{"compound": "CHf₂Sb", "space_group": "P6₃/mmc, hexagonal", "method": "TPSS", "formation energy from the elements [eV/atom]": -0.86}
{"compound": "GeLi₈", "space_group": "I4/mmm, tetragonal", "method": "PBEsol", "formation energy from the elements [eV/atom]": -0.14}
{"compound": "Ni2AgAl4", "space_group": "R-3m", "method": "PBEsol", "formation energy from the elements [eV/atom]": -0.26}
{"compound": "CuMg₇O₈", "space_group": "R3̄m, rhombohedral", "method": "LDA", "remark": "doubtful: it includes the strain energy of another functional's geometry", "formation energy from the elements [eV/atom]": -2.82}
{"compound": "O₆PbSc₂Zr", "space_group": "R3, rhombohedral", "method": "PBEsol", "formation energy from the elements [eV/atom]": -3.06}
{"compound": "Ag₈In₅Ni", "space_group": "Amm2, orthorhombic", "method": "SOGGA", "formation energy from the elements [eV/atom]": -0.03}
{"compound": "HfIrSn", "space_group": "Pnma, orthorhombic", "method": "LDA", "remark": "doubtful: it includes the strain energy of another functional's geometry", "formation energy from the elements [eV/atom]": -0.56}
{"compound": "Br₄Cs₂I₂S", "space_group": "I4/mmm, tetragonal", "method": "SCAN", "formation energy from the elements [eV/atom]": -1.04}
{"compound": "Ge₅HfRh₁₀", "space_group": "Pm, monoclinic", "method": "HSE06", "formation energy from the elements [eV/atom]": -0.79}
{"compound": "In₂O₄Sr", "space_group": "I4/mmm, tetragonal", "method": "SCAN", "remark": "doubtful: it includes the strain energy of another functional's geometry", "formation energy from the elements [eV/atom]": -2.08}
{"compound": "NiAu5In4", "space_group": "C2/m", "method": "TM", "formation energy from the elements [eV/atom]": -0.10}
{"compound": "SrNbNO2", "space_group": "P4/mmm", "method": "PBEsol", "formation energy from the elements [eV/atom]": -2.34}
{"compound": "HfInSc", "space_group": "P4/nmm, tetragonal", "method": "PBEsol", "formation energy from the elements [eV/atom]": -0.23}
{"compound": "InSnTa₆", "space_group": "Pm3̄, cubic", "method": "r2SCAN", "formation energy from the elements [eV/atom]": 0.01}
{"compound": "Co₂Nb₃NiSi₃", "space_group": "P3m1, trigonal", "method": "LAK", "remark": "doubtful: it includes the strain energy of another functional's geometry", "formation energy from the elements [eV/atom]": -0.10}
{"compound": "CLu₆N₂", "space_group": "C2/m, monoclinic", "method": "LAK", "remark": "doubtful: it includes the strain energy of another functional's geometry", "formation energy from the elements [eV/atom]": -0.96}
{"compound": "Au₃BiIn", "space_group": "P3m1, trigonal", "method": "r2SCAN", "formation energy from the elements [eV/atom]": -0.06}
{"compound": "Na2HgSnSe4", "space_group": "I-42m", "method": "SevenNet-l3i5 (machine-learned potential)", "formation energy from the elements [eV/atom]": -0.62}
{"compound": "Al₇Ir₄NiRh₂", "space_group": "C2/m, monoclinic", "method": "HSE06", "formation energy from the elements [eV/atom]": -1.14}
{"compound": "GeSc₂Te", "space_group": "I4̄2d, tetragonal", "method": "PET-OMat-S (machine-learned potential)", "formation energy from the elements [eV/atom]": -0.52}
{"compound": "ordered TiWS₀.₅Se₃.₅", "space_group": "P3m1, trigonal", "method": "r2SCAN+D3(BJ)", "formation energy from the elements [eV/atom]": -0.91}
{"compound": "Na2LaRuO6", "space_group": "Fm-3m", "method": "SCAN", "formation energy from the elements [eV/atom]": -1.81}
{"compound": "B₁₂Zr", "space_group": "Fm3̄m, cubic", "method": "PBEsol", "formation energy from the elements [eV/atom]": -0.23}
{"compound": "NiPtZn₇", "space_group": "Fmm2, orthorhombic", "method": "MACE-MPA-0 (machine-learned potential)", "formation energy from the elements [eV/atom]": -0.21}